At the r2SCAN+rVV10 level, TiO<sub>2</sub> (anatase, 16 f.u. cell, 1 Hf in place of Ti) (P-4m2 structure at its equilibrium lattice parameters) (remark: not checked against measurements) shows an ECoN(Hf) of 5.9, a maximum deviation of hafnium from its ideal crystallographic position of 0.00 Å and a maximum deviation of oxygen from its ideal crystallographic position of 0.10 Å.